| crystal | symmetry | system | theory | remark | result |
|---|---|---|---|---|---|
| Nb3Hf3GeSi2 | P-62m, #189 | - | DFT-r2SCAN | - | density of states N(E) averaged over approximately E_F ± 0.2 eV 0.457 states/eV per atom |
| ErLi2Au3 | P4/mmm | - | DFT (LDA) | not the ground state | spin polarization near E_F -89.75 %; largest single-site spin moment (m_max) 2.389 μB |
| Li2BaSnSTeSe2 | Cm, #8 | - | MS2 | doubtful: it includes the strain energy of another functional's geometry | E_f -1.22 eV/atom |
| Hf4NiGaN2 | P-6m2 | - | PBEsol+DMFT | - | largest long-lived d-shell local moment in the paramagnetic state 0.068 μB; maximum instantaneous local moment of a d shell 1.040 μB; quasiparticle mass enhancement 1.060 |
| Pb4CdS2Se3 | R-3m, #166 | - | PET-OMat-S (machine-learned potential) | - | E_f -0.54 eV/atom |
| LaPtSn2Si | I4mm, #107 | lattice fixed to that of LaPtGe2Si | DFT-r2SCAN | - | average distance from each atom to its closest neighbor 2.567 Å; mean bond length between the Sn site and its 4 nearest neighbours 2.605 Å |
| neptunium mononitride (NpN) | P63/mmc, #194 | - | PET-OMat-S (machine-learned potential) | without LO-TO splitting | highest Γ-point phonon frequency 320 cm-1 |
| Ga2Al2N3Sb | Cm | - | PET-OMAD-S (machine-learned potential) | - | softest optical mode frequency at q = 0 (negative if unstable) 91.46 cm-1 |
| BaFeO2H | P4/mmm, #123 | - | WC | - | density of states N(E) averaged over approximately E_F ± 0.2 eV 0.433 states/eV per atom; spin polarization near E_F -48.60 %; largest single-site spin moment (m_max) 2.387 μB |
| YGe2 | P6/mmm, #191 | - | MS2 | - | cell volume per atom 21.2 Å3/atom |
| ordered Na0.5Li0.5CaBr3 | R3, #146 | lattice fixed to that of NaLiCa2Cl6 | DFT-HSE06 | - | calculated E_g 6.34 eV |
| P3-NaVS2 | - | - | PET-OMat-S (machine-learned potential) | not the ground state | E_f -1.01 eV/atom |
| CrFe5Tl2 | I4/mmm | - | DFT-r2SCAN | doubtful | cell volume per atom 15.3 Å3/atom |
| V2B | I4/mcm, #140 | - | DFT (LDA) | - | E_f -0.58 eV/atom |
| TaW3S8 | P-6m2, #187 | lattice fixed to that of TaW3Se8 | rev-vdW-DF2 | doubtful | density of states N(E) averaged over approximately E_F ± 0.4 eV 0.197 states/eV per atom |
| Cr5Al | C2/m | - | DFT-PBEsol | - | density of states N(E) averaged over approximately E_F ± 0.2 eV 0.688 states/eV per atom; G_H 116.3 GPa; polycrystalline Young's modulus (Hill) 300.2 GPa; Poisson's ratio (Hill) 0.291; longitudinal sound speed in the polycrystalline material 7.587 km/s; shear sound speed (polycrystalline) 4.122 km/s |